formula & system & method & initial-state Bader charge of Cu (no core hole) [e] & QTAIM charge of Cu in the presence of the core hole, including the hole's charge [e] \\
\hline
pristine Cu(111) & surface Cu atom (bonded to 9 Cu, and to F of the adsorbate; 0.1 Å above the adsorbate-free surface's top heavy atom; one of 2 alike) beside intact adsorbed GaF3, surface coverage 1.14 nm⁻² & r2SCAN on r2SCAN+rVV10 geometries & 0.19 & 0.70 \\